Calculated properties

We ran DFT-r2SCAN on Na₄SnO₃ (sodium tin oxide) (space group #9) (under biaxial strain of -2.4% in the (100) plane, other dimensions fixed) and found that its conduction-band effective mass is 1.41 m₀.
When Ga₃AlP₂As₂ (space group #8) (uniaxial [001] strain of -1.5%) is calculated with DFT-PBE (remark: doubtful), the low-frequency dielectric constant is 13.
When the Ag-Mg compound AgMg (space group #166) is calculated with LAK, the N(E) within ~0.2 eV of E_F is 0.293 states/eV per atom.
We ran DFT-r2SCAN on Cs₂NaLaCl₆ (cesium sodium lanthanum chloride) (space group #123) (4 GPa) and found that its mean atomic volume is 29 Å^3/atom.